HSE06 with r2SCAN's spin-orbit shift run on Mo0.5W0.5S2 on PtS2 finished: calculated energy gap of PtS2 = 2.621 eV, calculated energy gap of Mo0.5W0.5S2 = 2.051 eV
HSE06 with r2SCAN's spin-orbit shift run on monolayer PtTeSe stacked on monolayer Mo0.75W0.25S2 finished: calculated energy gap of Mo0.75W0.25S2 = 2.064 eV, calculated energy gap of PtTeSe = 1.131 eV
HSE06 with r2SCAN's spin-orbit shift run on WSe2 on MoSSe finished: calculated energy gap of MoSSe = 1.938 eV, calculated energy gap of WSe2 = 1.720 eV
HSE06 with r2SCAN's spin-orbit shift run on GeH on In2Se3-tet finished: calculated energy gap of In2Se3-tet = 1.504 eV, calculated energy gap of GeH = 1.952 eV
HSE06 with r2SCAN's spin-orbit shift run on monolayer In2Se3-oct stacked on monolayer platinum ditelluride (remark: unreliable, as it has next to no gap) finished: calculated energy gap of PtTe2 = 0.646 eV, calculated energy gap of In2Se3-oct = 1.504 eV
HSE06 with r2SCAN's spin-orbit shift run on monolayer platinum ditelluride stacked on monolayer platinum diselenide finished: calculated energy gap of PtSe2 = 1.741 eV, calculated energy gap of PtTe2 = 0.646 eV
HSE06 with r2SCAN's spin-orbit shift run on monolayer Mo0.25W0.75S2 stacked on monolayer tungsten sulfoselenide finished: calculated energy gap of WSeS = 1.904 eV, calculated energy gap of Mo0.25W0.75S2 = 2.048 eV
HSE06 with r2SCAN's spin-orbit shift run on monolayer tungsten sulfoselenide stacked on monolayer PtSTe finished: calculated energy gap of PtSTe = 1.230 eV, calculated energy gap of WSeS = 1.904 eV
HSE06 with r2SCAN's spin-orbit shift run on monolayer Mo0.25W0.75S2 stacked on monolayer HfSeS finished: calculated energy gap of HfSeS = 1.411 eV, calculated energy gap of Mo0.25W0.75S2 = 2.048 eV
HSE06 with r2SCAN's spin-orbit shift run on monolayer copper tungsten sulfide stacked on monolayer gallium selenide finished: calculated energy gap of GaSe = 2.983 eV, calculated energy gap of Cu2WS4 = 2.485 eV
HSE06 with r2SCAN's spin-orbit shift run on monolayer MoTeS stacked on monolayer platinum ditelluride (remark: unreliable, as it has next to no gap) finished: calculated energy gap of PtTe2 = 0.646 eV, calculated energy gap of MoTeS = 1.490 eV
HSE06 with r2SCAN's spin-orbit shift run on monolayer PtSeS stacked on monolayer WTeSe finished: calculated energy gap of WTeSe = 1.493 eV, calculated energy gap of PtSeS = 2.111 eV